According to LAK on r²SCAN geometries, an O atom (bonded to 2 In and 1 Ga; 2.69 Å from the defect) at an O vacancy holding one H (charge -1; as H on metal; the missing O was bonded to 1 In, 1 Ga and 1 Zn; nearest metals Ga at 1.4 Å, In at 1.7 Å, Zn at 2.2 Å, Zn at 3.3 Å and In at 3.5 Å) in InGaZnO4 with an amorphous structure (remark: such values missed their lab check; a learned potential made the glass; metals trap two of the electrons, and in HSE06 such forms are almost never as stable as charge +1; the sign means little, as η is near 1) has a ¹⁷O NMR quadrupolar coupling parameter C_Q of 4.41 MHz.

At the PBEsol level, the band of the O-H stretch of hydrogen-bonded OH bonded to Si (one mode per cell) at the reacting site after the step O-HfCl3* + H2O → O-HfCl2(OH)* + HCl (earlier: HfCl4 binds at O-H and loses Cl as HCl) on low-cristobalite SiO2(101) (single-silanol coverage: 4.9 nm⁻²) (1.6 nm² supercell) (remark: not checked against measurements; the product may have lower forms) shows an IR intensity per cell with the field normal to the surface of 330 km/mol.